Computed values

Calculations on N2NiSr2 (I4/mmm) (at T = 600 K) with DFT-r2SCAN yield a grain-interior phonon thermal conductivity parallel to a at 100 nm grain size of 3.3 W/(m·K), a single-grain lattice thermal conductivity κl (b axis, 100 nm grain) of 3.3 W/(m·K) and an intragrain lattice thermal conductivity along c for a grain size of 100 nm of 3.8 W/(m·K). Calculations on Al2O11Se4 (Pc) (at T = 600 K) with DFT-r2SCAN yield a grain-interior phonon thermal conductivity parallel to a at 100 nm grain size of 1.8 W/(m·K), a single-grain lattice thermal conductivity κl (b axis, 100 nm grain) of 1.6 W/(m·K) and an intragrain lattice thermal conductivity along c for a grain size of 100 nm of 1.8 W/(m·K). With DFT-r2SCAN, we obtain for BaIn2O4 (Pnma) (at 600 K) a grain-interior phonon thermal conductivity parallel to a at 100 nm grain size of 2.1 W/(m·K), a single-grain lattice thermal conductivity κl (b axis, 100 nm grain) of 3.9 W/(m·K) and an intragrain lattice thermal conductivity along c for a grain size of 100 nm of 1.8 W/(m·K). Calculations on Mg14NiO16Zn (P4/mmm) (at T = 300 K) with r2SCAN+U yield a grain-interior phonon thermal conductivity parallel to a at 100 nm grain size of 11 W/(m·K), a single-grain lattice thermal conductivity κl (b axis, 100 nm grain) of 11 W/(m·K) and an intragrain lattice thermal conductivity along c for a grain size of 100 nm of 13 W/(m·K). Calculations on AlB2O6Sc (R-3) (at T = 600 K) with DFT-r2SCAN yield a grain-interior phonon thermal conductivity parallel to a at 100 nm grain size of 8.5 W/(m·K), a single-grain lattice thermal conductivity κl (b axis, 100 nm grain) of 8.5 W/(m·K) and an intragrain lattice thermal conductivity along c for a grain size of 100 nm of 6.7 W/(m·K). Calculations on AlCu2InS4 (I-42m) (at T = 300 K) with DFT-r2SCAN yield a grain-interior phonon thermal conductivity parallel to a at 100 nm grain size of 2.8 W/(m·K), a single-grain lattice thermal conductivity κl (b axis, 100 nm grain) of 2.8 W/(m·K) and an intragrain lattice thermal conductivity along c for a grain size of 100 nm of 2.2 W/(m·K). With DFT-r2SCAN, we obtain for Lu4Zr3O12 (P-1) (at 300 K) a grain-interior phonon thermal conductivity parallel to a at 100 nm grain size of 2.9 W/(m·K), a single-grain lattice thermal conductivity κl (b axis, 100 nm grain) of 3.5 W/(m·K) and an intragrain lattice thermal conductivity along c for a grain size of 100 nm of 2.9 W/(m·K). Calculations on ilmenite CdO3Ti (at T = 300 K) with DFT-r2SCAN yield a grain-interior phonon thermal conductivity parallel to a at 100 nm grain size of 4.0 W/(m·K), a single-grain lattice thermal conductivity κl (b axis, 100 nm grain) of 4.0 W/(m·K) and an intragrain lattice thermal conductivity along c for a grain size of 100 nm of 3.4 W/(m·K). Calculations on LaN4Sr2Ta (Pmn21) (at T = 300 K) with DFT-r2SCAN yield a grain-interior phonon thermal conductivity parallel to a at 100 nm grain size of 4.7 W/(m·K), a single-grain lattice thermal conductivity κl (b axis, 100 nm grain) of 3.0 W/(m·K) and an intragrain lattice thermal conductivity along c for a grain size of 100 nm of 6.1 W/(m·K). With DFT-r2SCAN, we obtain for GaKNa2O3 (Pnma) (at T = 300 K) a grain-interior phonon thermal conductivity parallel to a at 100 nm grain size of 1.4 W/(m·K), a single-grain lattice thermal conductivity κl (b axis, 100 nm grain) of 2.0 W/(m·K) and an intragrain lattice thermal conductivity along c for a grain size of 100 nm of 1.2 W/(m·K). Calculations on CaGeO6Se (P312) (at T = 600 K) with DFT-r2SCAN yield a grain-interior phonon thermal conductivity parallel to a at 100 nm grain size of 6.3 W/(m·K), a single-grain lattice thermal conductivity κl (b axis, 100 nm grain) of 6.3 W/(m·K) and an intragrain lattice thermal conductivity along c for a grain size of 100 nm of 2.6 W/(m·K). With DFT-r2SCAN, we obtain for As3LaZn3 (Pnma) (at T = 300 K) a grain-interior phonon thermal conductivity parallel to a at 100 nm grain size of 0.91 W/(m·K), a single-grain lattice thermal conductivity κl (b axis, 100 nm grain) of 2.1 W/(m·K) and an intragrain lattice thermal conductivity along c for a grain size of 100 nm of 1.0 W/(m·K). With DFT-r2SCAN, we obtain for Al2GaN3 (Cc) (at T = 300 K) a grain-interior phonon thermal conductivity parallel to a at 100 nm grain size of 28 W/(m·K), a single-grain lattice thermal conductivity κl (b axis, 100 nm grain) of 23 W/(m·K) and an intragrain lattice thermal conductivity along c for a grain size of 100 nm of 31 W/(m·K). Calculations on CsBiO2 (C2/c) (at 300 K) with DFT-r2SCAN yield a grain-interior phonon thermal conductivity parallel to a at 100 nm grain size of 1.1 W/(m·K), a single-grain lattice thermal conductivity κl (b axis, 100 nm grain) of 0.48 W/(m·K) and an intragrain lattice thermal conductivity along c for a grain size of 100 nm of 1.9 W/(m·K). Calculations on AsMn2PSr (I4mm) (at T = 600 K) with DFT-r2SCAN yield a grain-interior phonon thermal conductivity parallel to a at 100 nm grain size of 1.8 W/(m·K), a single-grain lattice thermal conductivity κl (b axis, 100 nm grain) of 1.8 W/(m·K) and an intragrain lattice thermal conductivity along c for a grain size of 100 nm of 0.73 W/(m·K). Calculations on CaMn2Bi2 (P21/m) (at 300 K) with DFT-r2SCAN yield a grain-interior phonon thermal conductivity parallel to a at 100 nm grain size of 0.81 W/(m·K), a single-grain lattice thermal conductivity κl (b axis, 100 nm grain) of 1.1 W/(m·K) and an intragrain lattice thermal conductivity along c for a grain size of 100 nm of 0.83 W/(m·K).